First-principles data

rev-vdW-DF2 predicts that pseudomorphic vanadium on face-centred cubic cobalt (110) (remark: the same calculation in r2SCAN+rVV10 missed its lab check on wetting; the program warned about an electronic state) has a cohesive energy per atom of the first monolayer on the substrate, including film–substrate bonding, vs. free atoms (positive = bound) of 5.55 eV.
rev-vdW-DF2 predicts that pseudomorphic Ni on fcc Co(110) (remark: the same calculation in r2SCAN+rVV10 missed its lab check on wetting; the program warned about an electronic state) has a cohesive energy per atom of the first monolayer on the substrate, including film–substrate bonding, vs. free atoms (positive = bound) of 5.01 eV.